Formula & Space group & Case & Functional & Remark & Result \\
\hline
Ni2PtF8 & C2/m & (001) surface, 4.2 Å film & GAM & not the ground state & ionization energy 6.8 eV \\
NaLi2Sb & Fm-3m, #225 & neutral lithium-on-antimony antisite, 32-atom host supercell, chemical potentials taken from the elemental phases & DFT (r2SCAN) & - & formation energy 4.2 eV \\